{"formula": "C_i near SiO2 on polar-face 4H-SiC (model 3)", "case": "4.8 Å into a-SiO2 from interface 1 (Si-face 4H-SiC(0001)/SiO2), coordinated by 1 O and 1 Si in charge state +2, by 1 O and 2 Si in charge state -2", "xc": "HISS", "remark": "one site in one model; one charge is only metastable; includes a wider rearrangement of the stack; the defect moves or rebonds away from this site; its depth differs with its charge; the same calculation in HSE06 missed its lab check", "(0/-1) charge transition level above the VBM of 4H-SiC [eV]": 3.74}
{"formula": "interstitial C near the interface of Al2O3 on 4H-SiC(0001)", "case": "3.1 Å into the amorphous Al2O3 from interface 1, the Si face, (0001), of 4H-SiC against Al2O3, bonded to 1 Al + 2 O at charge +2, bonded to 4 Al at charge -4", "xc": "HISS", "remark": "one site in one model; includes a wider rearrangement of the stack; the defect moves or rebonds away from this site; not converged with the cell's size; its depth differs with its charge; the same calculation in HSE06 missed its lab check", "(-3/-4) charge transition level above the VBM of 4H-SiC [eV]": 2.58}